Mg3HgZnS5 [R3m]; DFT-r2SCAN; electron effective mass: 0.23 m_e